{"formula": "Heusler TiFe2Sn", "sg": "Fm-3m", "case": "+5.4% shear strain between [001] and [110]", "xc": "HISS", "computed band gap Eg [eV]": 1.80}
{"formula": "orthorhombic Cd3PbSe3Te", "sg": "Pmm2", "case": "-1.5% biaxial strain in the (010) plane", "xc": "HSE06", "computed band gap Eg [eV]": 1.94}
{"formula": "InBN2", "sg": "P-4m2", "case": "at 1.5 GPa", "xc": "HSEsol", "computed band gap Eg [eV]": 1.97}
{"formula": "orthorhombic Cu3S2TaTe2", "sg": "Cmm2", "case": "+3% uniaxial strain along [010], other dimensions held", "xc": "HSE06", "computed band gap Eg [eV]": 1.93}
{"formula": "tetragonal ordered W0.5Mo0.5Si1.75Ge0.25", "sg": "I4mm", "xc": "LDA", "computed band gap Eg [eV]": 0.00}
{"formula": "Al3In2NAs4", "sg": "Imm2", "xc": "AM05", "computed band gap Eg [eV]": 0.00}
{"formula": "zinc-blende CdTe", "sg": "F-43m", "experiment": "band gap = 1.45 eV (bulk)", "xc": "HSE06", "computed band gap Eg [eV]": 1.53}
{"formula": "monoclinic ordered Cd0.5Zn0.5Se0.75Te0.25", "sg": "Pm", "case": "+4.5% shear strain between [001] and [010]", "xc": "M08-HX", "computed band gap Eg [eV]": 4.11}
{"formula": "tetragonal intermetallic AgAl", "sg": "P4mm", "xc": "HSE06", "computed band gap Eg [eV]": 0.00}
{"formula": "NiAs-type SnCu", "sg": "P63/mmc", "case": "+3% shear strain between [0001] and [11-20]", "xc": "r2SCAN", "computed band gap Eg [eV]": 0.00}
{"formula": "AgNi2Au2Sn", "sg": "Imm2", "xc": "rMS-RPBEl", "computed band gap Eg [eV]": 0.00}
{"formula": "stannite CdCu2SiTe4", "case": "-3% uniaxial strain along [100], other dimensions held", "xc": "sX-LDA", "computed band gap Eg [eV]": 1.29}